With GGA-PBEsol, we obtain for TiSiC2 (P-4m2) (+1% uniaxial strain along [001]) a calculated E_g^dir of 0.163 eV.